First-principles data

Ge-Si bond breaking by HF₂⁻(aq) in SiGe modeled as a GeH₂(SiH₃)-SiH₃ cluster, 1 M etchant, +2 explicit H2O, direct reaction, no adduct formed; DLPNO-CCSD(T)/CBS//B3LYP-D4 plus ωB97M-V/SMD solvation (remark: this method missed its lab check; the change with temperature is unreliable; ωB97M-V's barriers for Ge and SiGe are far above those from measured etch rates); log10 of the Eyring rate constant per bond (s⁻¹) at 80 °C and 1 M etchant -14.0
Ge–O bond cleavage in Ge(OH)-OGeOH (a cluster model of GeO) by HF together with H₃O⁺ in aqueous solution, 1 M pre-complexed etchant, +3 explicit H2O, associative route; r2SCAN-D4/SMD//B3LYP-D4 (remark: this method missed its lab check; the change with temperature is unreliable); log10 of the reaction rate per bond in 1/s from the Eyring equation at 80 °C with the preassociated etchant complex at 1 M 8.4
aqueous cleavage of the Si-Si bond of Si(OH)3-SiH2CH3 (a cluster model of carbon-doped silicon) by F⁻, explicit solvation by 3 further H2O, 1 mol dm⁻³ etchant, by an associative mechanism; ωB97M-V/C-PCM//B3LYP-D4 (remark: this method missed its lab check; the change with temperature is unreliable); log10 of the Eyring rate constant per bond (s⁻¹) at 80 °C and 1 M etchant 1.6
the aqueous cleavage of the Si-Si bond of Si(OH)2-Si on an edge of a ten-atom cage cut from silicon and capped with H, as on a (100) face (a cluster model of silicon) by NH2O⁻, 3 further explicit waters, etchant at 1 mol/L, associative path; ωB97M-V/C-PCM//B3LYP-D4 (remark: this method missed its lab check; the change with temperature is unreliable); log10 of the Eyring rate constant per bond (s⁻¹) at 80 °C and 1 M etchant 6.3
aqueous-phase hydrolysis of the Si-O linkage by water in the SiF₃-OSi(OH)₃ cluster representing SiO₂, pure water, 2 explicit water molecules added, via the associative pathway; r2SCAN-D4/SMD//B3LYP-D4 (remark: this method missed its lab check; the change with temperature is unreliable); log10 of the Eyring rate constant per bond (s⁻¹) in pure water at 80 °C 7.2; log10 of the Eyring rate constant per bond (s⁻¹) in pure water at 160 °C 6.5
reaction in which H₃PO₄ cleaves the B–O bond of the borosilicate glass model fragment BF₂-OSi(OH)₃ in an aqueous medium, explicit solvation by 3 further H2O, 1 mol dm⁻³ etchant, by an associative mechanism; ωB97M-V/SMD//B3LYP-D4 (remark: this method missed its lab check; rough, as its top isn't a saddle); log10 of the Eyring rate constant per bond (s⁻¹) at 25 °C and 1 M etchant -0.8; dilute-limit log k at 25 °C (k = second-order Eyring rate constant per bond in M⁻¹ s⁻¹) 5.0
aqueous oxidation of the Si-Si bond of SiH(OH)-SiH2 in the ring SiH(OH)(SiH2)3 (a cluster model of amorphous silicon) by H2O2, reactants plus 3 explicit H2O, etchant conc. 1 M, multistep oxidative route; DLPNO-CCSD(T)/CBS//B3LYP-D4 plus ωB97M-V/SMD solvation (remark: this method missed its lab check; the change with temperature is unreliable); log10 of the Eyring rate constant per bond (s⁻¹) at 80 °C and 1 M etchant -1.3
rupture of the Ge–N linkage of GeF₃-NH₂, a molecular model of the oxidised germanium nitride surface, by the F⁻ anion in aqueous medium, explicit solvation by 3 further H2O, 1 mol dm⁻³ etchant, by an associative mechanism; r2SCAN-D4/SMD//B3LYP-D4 (remark: this method missed its lab check; the change with temperature is unreliable); log10 of the Eyring rate constant per bond (s⁻¹) at 80 °C and 1 M etchant 1.9
the aqueous cleavage of the W-O bond of WO2(OH)-OWO2OH (a cluster model of WO3) by H3PO4, no further explicit waters, etchant at 1 mol/L, a path on which the metal first binds the new group; PBE0-D3(BJ)/SMD//B3LYP-D4 (remark: this method missed its lab check; the change with temperature is unreliable; rough, as its top isn't a saddle; the metal has fewer neighbors than in many solids, so may react far more easily than its film; the metal may hold too few waters; ωB97M-V's barriers on metals are below measured ones; forms with a further bridge, which can be much lower, were left out); log10 of the Eyring rate constant per bond (s⁻¹) at 80 °C and 1 M etchant 9.0; log10 of the Eyring rate constant per bond (s⁻¹) at 160 °C and 1 M etchant 9.2
oxidation of the Si-Si bond in the silicon cluster model SiH(OH)₂-SiH₃ by aqueous H₂O₂/NH₃, 3 additional explicit water molecules, 1 M preassociated etchant, stepwise oxidation; LC-ωPBE-D3(BJ)/SMD//B3LYP-D4 (remark: this method missed its lab check; the change with temperature is unreliable); log10 of the reaction rate per bond in 1/s from the Eyring equation at 80 °C with the preassociated etchant complex at 1 M 1.5
rupture of the silicon–oxygen bond of the low-k organosilicate model compound Si(CH₃)(OH)₂-OSiH₃ by the HF₂⁻ anion in an aqueous medium, explicit solvation by 2 further H2O, 1 mol dm⁻³ etchant, by an associative mechanism; r2SCAN-D4/SMD//B3LYP-D4 (remark: this method missed its lab check; the change with temperature is unreliable); log10 of the Eyring rate constant per bond (s⁻¹) at 80 °C and 1 M etchant 3.6
oxidation of the Si-Si bond in the silicon cluster model Si(SiH₃)(OH)₂-SiH₃ by H₂O₂ in aqueous solution, reactants plus 2 explicit H2O, etchant conc. 1 M, multistep oxidative route; r2SCAN-D4/SMD//B3LYP-D4 (remark: this method missed its lab check; the change with temperature is unreliable); log10 of the Eyring rate constant per bond (s⁻¹) at 80 °C and 1 M etchant 1.8
the aqueous cleavage of the In-As bond of In(OH)2(H2O)-AsH2 (a cluster model of InAs) by HF, no further explicit waters, etchant at 1 mol/L, a path on which the metal first binds the new group; ωB97M-V/C-PCM//B3LYP-D4 (remark: this method missed its lab check; the change with temperature is unreliable; the metal has fewer neighbors than in many solids, so may react far more easily than its film; the metal may hold too few waters; ωB97M-V's barriers on metals are below measured ones); log10 of the Eyring rate constant per bond (s⁻¹) at 80 °C and 1 M etchant -9.2
Hf-O bond breaking by OH⁻(aq) in HfO₂ modeled as a Hf(OH)₃-OHf(OH)₃ cluster, 4 extra explicit H2O, [etchant] = 1 M, hydrolysis pathway; LC-ωPBE-D3(BJ)/SMD//B3LYP-D4 (remark: this method missed its lab check; the metal has fewer neighbors than in many solids, so may react far more easily than its film; the metal may hold too few waters; ωB97M-V's barriers on metals are below measured ones; forms with a further bridge, which can be much lower, were left out); log10 of the Eyring rate constant per bond (s⁻¹) at 25 °C and 1 M etchant 2.5
aqueous cleavage of the Ge-O bond of Ge(GeH3)(OH)2-OGeH3 (a cluster model of germanium's native oxide) by water, pure water, 3 explicit water molecules added, via the associative pathway; PBE0-D3(BJ)/SMD//B3LYP-D4 (remark: this method missed its lab check; the change with temperature is unreliable); log10 of the Eyring rate constant per bond (s⁻¹) in pure water at 80 °C -1.5; log10 of the Eyring rate constant per bond (s⁻¹) in pure water at 160 °C -0.7
aqueous cleavage of the Si-C bond of SiF₃-C₆H₅ (a cluster model of a low-k film, as made or after a plasma) by HF₂⁻, explicit solvation by 3 further H2O, 1 mol dm⁻³ etchant, by an associative mechanism; ωB97M-V/C-PCM//B3LYP-D4 (remark: this method missed its lab check; the change with temperature is unreliable); log10 of the Eyring rate constant per bond (s⁻¹) at 80 °C and 1 M etchant -0.7
aqueous acid attack by H₃O⁺ on cluster-modeled TiO₂ (Ti(OH)₃-OTi(OH)₃) with hydrolytic Ti-O bond rupture, etchant at 1 mol/L, no additional explicit waters, hydrolysis path; ωB97M-V/C-PCM//B3LYP-D4 (remark: this method missed its lab check; the change with temperature is unreliable; the metal has fewer neighbors than in many solids, so may react far more easily than its film; the metal may hold too few waters; with so few waters the barrier may be far off; ωB97M-V's barriers on metals are below measured ones; forms with a further bridge, which can be much lower, were left out); log10 of the Eyring rate constant per bond (s⁻¹) at 80 °C and 1 M etchant 2.6; log10 of the Eyring rate constant per bond (s⁻¹) at 160 °C and 1 M etchant 4.4
the aqueous cleavage of the Si-C bond of Si(OH)3-CH2SiH3 (a cluster model of SiC or SiCO) by HF, 6 further explicit waters, etchant at 1 mol/L, dissociative path; PBE0-D3(BJ)/SMD//B3LYP-D4 (remark: this method missed its lab check; the change with temperature is unreliable); log10 of the Eyring rate constant per bond (s⁻¹) at 80 °C and 1 M etchant -11.6
Si-O bond breaking by HF₂⁻(aq) in SiO₂ modeled as a SiF₃-OSiH₃ cluster, no explicit water beyond the model, etchant concentration 1 mol·L⁻¹, associative mechanism; DLPNO-CCSD(T)/CBS//B3LYP-D4 plus ωB97M-V/SMD solvation (remark: this method missed its lab check; the change with temperature is unreliable; with so few waters the barrier may be far off); log10 of the Eyring rate constant per bond (s⁻¹) at 80 °C and 1 M etchant 2.3
the aqueous oxidation of the Ge-H bond of GeH2(SiH3)-H (a cluster model of SiGe) by peracetic acid with HF, 3 further explicit waters, etchant at 1 mol/L, its parts already together, one-step oxidation; ωB97M-V/C-PCM//B3LYP-D4 (remark: this method missed its lab check; the change with temperature is unreliable; B3LYP-D4 and ωB97M-V disagree, so the saddle may be misplaced; probably too high, as this functional overestimates saddles with a long O-O bond; ωB97M-V's barriers for Ge and SiGe are far above those from measured etch rates); log10 of the reaction rate per bond in 1/s from the Eyring equation at 80 °C with the preassociated etchant complex at 1 M -8.4
the aqueous cleavage of the Al-N bond of AlCl2(H2O)-NH2 (a cluster model of AlN) by acid hydrolysis with H3O⁺, 3 further explicit waters, etchant at 1 mol/L, hydrolysis; LC-ωPBE-D3(BJ)/SMD//B3LYP-D4 (remark: this method missed its lab check; the change with temperature is unreliable; the metal has fewer neighbors than in many solids, so may react far more easily than its film; the metal may hold too few waters; ωB97M-V's barriers on metals are below measured ones); log10 of the Eyring rate constant per bond (s⁻¹) at 80 °C and 1 M etchant 4.0; log10 of the Eyring rate constant per bond (s⁻¹) at 160 °C and 1 M etchant 4.5
attack of F⁻(aq) that cleaves the Zr–O linkage in Zr(OH)₃–OSi(OH)₃ (a molecular model of zirconium silicate), explicit solvation by 3 further H2O, 1 mol dm⁻³ etchant, mechanism in which the metal first coordinates the new ligand; ωB97M-V/C-PCM//B3LYP-D4 (remark: this method missed its lab check; the metal has fewer neighbors than in many solids, so may react far more easily than its film; the metal may hold too few waters; ωB97M-V's barriers on metals are below measured ones; forms with a further bridge, which can be much lower, were left out); log10 of the Eyring rate constant per bond (s⁻¹) at 25 °C and 1 M etchant 3.1
reaction SiF₃-OSn(OH)₃ + H2O (aqueous Si–O cleavage, Sn silicate cluster model), pure water, 3 explicit water molecules added, via the associative pathway; r2SCAN-D4/SMD//B3LYP-D4 (remark: this method missed its lab check; the change with temperature is unreliable; the metal has fewer neighbors than in many solids, so may react far more easily than its film; the metal may hold too few waters; forms with a further bridge, which can be much lower, were left out); log10 of the Eyring rate constant per bond (s⁻¹) in pure water at 80 °C 7.6; log10 of the Eyring rate constant per bond (s⁻¹) in pure water at 160 °C 8.2
the aqueous cleavage of the Si-As bond of SiF3-AsH2 (a cluster model of arsenic-doped silicon) by OH⁻, 3 further explicit waters, etchant at 1 mol/L, associative path; LC-ωPBE-D3(BJ)/SMD//B3LYP-D4 (remark: this method missed its lab check; the change with temperature is unreliable); log10 of the Eyring rate constant per bond (s⁻¹) at 80 °C and 1 M etchant 4.8